First-principles data

WTeSe (C2/m, #12), neutral missing W atom; r2SCAN+rVV10; change in total cell magnetization due to one vacancy: 0.00 Bohr magnetons
Y6GaSe3S2 (C2/m), neutral Ga vacancy; r2SCAN+rVV10; change in total cell magnetization due to one vacancy: 0.00 Bohr magnetons
RbSr2Nb3O10 (P4/mbm), neutral O vacancy; DFT (r2SCAN); change in total cell magnetization due to one vacancy: 0.00 Bohr magnetons
ordered ZnSe0.8S0.2 (R3m, #160), neutral missing Zn atom; DFT (r2SCAN); change in total cell magnetization due to one vacancy: 0.00 Bohr magnetons
Ta9VO25 (I-4), neutral O vacancy; DFT (r2SCAN); change in total cell magnetization due to one vacancy: 2 Bohr magnetons
PrInO3 perovskite, neutral missing O atom; DFT (r2SCAN) (remark: 4f moments left out); change in total cell magnetization due to one vacancy: 0.00 Bohr magnetons
CaAgBi2 (P4/nmm, #129), neutral missing Bi atom; r2SCAN+rVV10; change in total cell magnetization due to one vacancy: 0.00 Bohr magnetons
WMnPt6 (P4/mmm), neutral Pt vacancy; DFT (r2SCAN); change in total cell magnetization due to one vacancy: 0.13 Bohr magnetons
Ca3(BO3)P (P63/mmc, #194), neutral missing O atom; DFT (r2SCAN); change in total cell magnetization due to one vacancy: 0.00 Bohr magnetons
ordered CdTe0.8Se0.2 (I-4, #82), neutral missing Cd atom; r2SCAN+rVV10; change in total cell magnetization due to one vacancy: 0.00 Bohr magnetons
Ni2Fe3Nb(PO4)6 (R3), neutral O vacancy; r2SCAN+U; change in total cell magnetization due to one vacancy: 0.00 Bohr magnetons
ordered Hg0.25Zn0.75O (Pmn21, #31), neutral missing O atom; DFT (r2SCAN); change in total cell magnetization due to one vacancy: 0.00 Bohr magnetons
Ba2Sc2O5 (Ima2), neutral O vacancy; DFT (r2SCAN); change in total cell magnetization due to one vacancy: 0.00 Bohr magnetons
ordered Hf0.875Zr0.125O2 (I-4m2, #119), neutral missing O atom; DFT (r2SCAN); change in total cell magnetization due to one vacancy: 0.00 Bohr magnetons
Rb6Si2O7 (P21/c, #14), neutral missing O atom; DFT (r2SCAN); change in total cell magnetization due to one vacancy: 0.00 Bohr magnetons
Mg3Ga2Se6 (P1, #1), neutral missing Mg atom; r2SCAN+rVV10; change in total cell magnetization due to one vacancy: 0.00 Bohr magnetons